DFT results

pristine surface of amorphous InGaZnO4, surface Zn atom (bonded to 3 O; 1.7 Å below the adsorbate-free surface's top heavy atom) beside intact adsorbed SiMe3(NHSiMe3), coverage 0.86 per nm²
functional: HSE06 ΔSCF on r²SCAN+rVV10 geometries
remark: its lab check passed, but had no case like this; one small patch, and a learned potential made the glass; its calibration, in a metal, may not carry over; a bond of the surface opens
zinc 2p3/2 ionisation energy referred to the adsorbate-free surface's vacuum level after calibration against a single measured line: 1028.18 eV

fluorinated wurtzite ZnO(10-10), with 11.9 F per nm², surface Zn atom (bonded to 2 F and O, and to Cl of the adsorbate; 1.4 Å below the adsorbate-free surface's top heavy atom) beside reacted HfCl4 (split into Cl3Hf (on F, O and Zn) and Cl (on Zn)), coverage 0.75 per nm²
functional: r²SCAN ΔSCF on r²SCAN+rVV10 geometries
remark: its lab check passed, but had no case like this; the surface is metastable, as it has a lower form; its calibration, in a metal, may not carry over; other products may be lower
zinc 2p3/2 ionisation energy referred to the adsorbate-free surface's vacuum level after calibration against a single measured line: 1029.13 eV